Computed values

With optB88-vdW//rev-vdW-DF2, we obtain for the CH3C(N)NC(CH2)CHO + O → CH3C(N)NC(CH2)CO + OH reaction with all species adsorbed on Cu(111) (remark: not checked against measurements) a reaction energy for separately adsorbed reactants and products of -0.02 eV. With DFT (r2SCAN), we obtain for the (Ge)(O)(Si)Si• center plus F near the interface between HfO2/SiO2 and Si0.5Ge0.5(001) epitaxially strained to Si (Si0.5Ge0.5 side of interface 4, the lower (001) face of Si0.5Ge0.5 against SiO2, 0.4 Å in) (remark: one site in one model; shallow levels aren't counted; a lower structure may be missing) a charge state stable throughout the band gap of Si0.5Ge0.5 of 0.00 e. Calculations on interstitial N in rutile SnO2 [P42/mnm] (with the pure elements as reservoirs) with rev-vdW-DF2 with HSE06 band edges (remark: a lower state may be missing; not checked against measurements) yield an E_form (E_F at midgap) of 4.66 eV and a most stable charge state with the Fermi level at midgap of 2 e. With HSE06 at r²SCAN's lattice, we obtain for the hydrogen–indium complex (H_i–In_Hf) in m-HfO2 (q = 0, point group C1) a length of the defect's H-O bond of 0.971 Å and a d(H···O) from the defect H to the closest acceptor it faces of 1.985 Å.